* MoO2F on the (321) surface of molybdenum: detailed balance with unit sticking on RPBE//rev-vdW-DF2 (remark: the same calculation in rev-vdW-DF2 missed its lab check on binding energies) log10 k_des(200 °C) in s⁻¹ -30.4, log10 k_des(300 °C) in s⁻¹ -21.9, log10 k_des(400 °C) in s⁻¹ -15.9
* HI adsorbed on Co/Si-terminated CoSi(100): detailed balance with unit sticking on rev-vdW-DF2 (remark: this method missed its lab check on binding energies) log10 k_des(200 °C) in s⁻¹ 7.2, log10 k_des(300 °C) in s⁻¹ 8.4, log10 k_des(400 °C) in s⁻¹ 9.3
* Si2Cl6 adsorbed on Si-terminated NiSi2(111): detailed balance with unit sticking on r2SCAN+rVV10//rev-vdW-DF2 (remark: the same calculation in rev-vdW-DF2 missed its lab check on binding energies) log10 k_des(200 °C) in s⁻¹ 12.2, log10 k_des(300 °C) in s⁻¹ 13.0, log10 k_des(400 °C) in s⁻¹ 13.5
* CH3C(O)NCH2 adsorbed on Ru(10-15): detailed balance with unit sticking on RPBE//rev-vdW-DF2 (remark: the same calculation in rev-vdW-DF2 missed its lab check on binding energies) log10 k_des(200 °C) in s⁻¹ -3.4, log10 k_des(300 °C) in s⁻¹ 0.3, log10 k_des(400 °C) in s⁻¹ 3.0